[ωB97M-V/SMD//B3LYP-D4] second activated complex formed when an aqueous HF2⁻ ion cleaves the tantalum–oxygen bond of the Ta2O5 model compound TaO(OH)2-OTaO(OH)2, no further explicit waters, etchant at 1 mol/L, a path on which the metal first binds the new group; at this point: Ta-F forms and H transfer: Wiberg bond index (WBI) for the Ta-O bond to the departing group = 0.61, IAO atomic charge at the Ta centre = 1.95 e, IAO partial charge of the leaving oxygen atom = -0.83 e, Wiberg bond index (WBI) for the incipient Ta–F bond = 0.04